Computed values

harmonic transition-state theory on RPBE//rev-vdW-DF2 run on cyclo[CCCH(O)CHCHCH]_ad → CHCHCHCCCHO_ad on the (211) surface of Rh finished: lg(k_fwd/s⁻¹) at 200 °C = 6.2, lg(k_fwd/s⁻¹) at 300 °C = 7.5, lg(k_fwd/s⁻¹) at 400 °C = 8.5, common logarithm of the rate constant of the back reaction in s⁻¹ at 300 °C = 3.8
harmonic transition-state theory on optB88-vdW//rev-vdW-DF2 run on surface step Ru(C₂H₅)* + H* → Ru* + C₂H₆* on the Ru(101̄5) surface (remark: the same calculation in rev-vdW-DF2 missed its lab check on barriers) finished: log10 of the forward rate coefficient in s⁻¹ per surface site at 200 °C, for unit coverages of the reactants = 1.3, log10 of the forward rate coefficient in s⁻¹ per surface site at 300 °C, for unit coverages of the reactants = 3.5, log10 of the forward rate coefficient in s⁻¹ per surface site at 400 °C, for unit coverages of the reactants = 5.0, log10 kb (s⁻¹ per site, unit coverages) at 300 °C = 6.5
harmonic transition-state theory on r2SCAN+rVV10//rev-vdW-DF2 run on carbon-depositing step CCHCHCHCHC* → CHCHCHCHC* + C* on the (111) face of iridium (remark: the same calculation in rev-vdW-DF2 missed its lab check on barriers) finished: lg(k_fwd/s⁻¹) at 200 °C = -8.0, lg(k_fwd/s⁻¹) at 300 °C = -4.1, lg(k_fwd/s⁻¹) at 400 °C = -1.3, log10 kb (s⁻¹ per site, unit coverages) at 300 °C = -4.5
harmonic transition-state theory on rev-vdW-DF2 run on bond scission of adsorbed MoHCl₃ that gives MoCl₃* and H* on molybdenum (110) (remark: this method missed its lab check on barriers; further bonds break past the saddle) finished: lg(k_fwd/s⁻¹) at 200 °C = 7.0, lg(k_fwd/s⁻¹) at 300 °C = 8.2, lg(k_fwd/s⁻¹) at 400 °C = 9.0, log10 kb (s⁻¹ per site, unit coverages) at 300 °C = 12.4
harmonic transition-state theory on optB88-vdW//rev-vdW-DF2 run on elementary step SiHF₂* → SiF₂* + H* on the Si-terminated (011) surface of PtSi (axes b < a < c) (remark: the same calculation in rev-vdW-DF2 missed its lab check on barriers) finished: lg(k_fwd/s⁻¹) at 200 °C = 7.2, lg(k_fwd/s⁻¹) at 300 °C = 8.1, lg(k_fwd/s⁻¹) at 400 °C = 8.7, log10 kb (s⁻¹ per site, unit coverages) at 300 °C = 5.9
harmonic transition-state theory on r2SCAN+rVV10//rev-vdW-DF2 run on decomposition of adsorbed SiH₂N(C(CH₃)(NCH(CH₃)₂))(CH(CH₃)₂) to adsorbed SiHN(C(CH₃)(NCH(CH₃)₂))(CH(CH₃)₂) and an adsorbed hydrogen atom on the Co/Si-terminated (100) surface of CoSi (remark: the same calculation in rev-vdW-DF2 missed its lab check on barriers; the slab's lower magnetic state isn't used) finished: lg(k_fwd/s⁻¹) at 200 °C = 11.9, lg(k_fwd/s⁻¹) at 300 °C = 12.1, lg(k_fwd/s⁻¹) at 400 °C = 12.2, log10 kb (s⁻¹ per site, unit coverages) at 300 °C = 12.5
harmonic transition-state theory on rev-vdW-DF2 run on reaction CuO(Cp)* → Cu(Cp)* + O* on Cu(111) (remark: this method missed its lab check on barriers; the saddle has no imaginary mode on a rigid slab) finished: lg(k_fwd/s⁻¹) at 200 °C = 9.0, lg(k_fwd/s⁻¹) at 300 °C = 9.6, lg(k_fwd/s⁻¹) at 400 °C = 10.0, log10 kb (s⁻¹ per site, unit coverages) at 300 °C = 10.4
harmonic transition-state theory on optB88-vdW//rev-vdW-DF2 run on CH₄(ads) → CH₃(ads) + H(ads) on Si-terminated C54-phase TiSi₂(111) (remark: the same calculation in rev-vdW-DF2 missed its lab check on barriers) finished: lg(k_fwd/s⁻¹) at 200 °C = -4.6, lg(k_fwd/s⁻¹) at 300 °C = -2.2, lg(k_fwd/s⁻¹) at 400 °C = -0.4, log10 kb (s⁻¹ per site, unit coverages) at 300 °C = 2.1, log10 of the reactive sticking coefficient at 300 °C = -13.2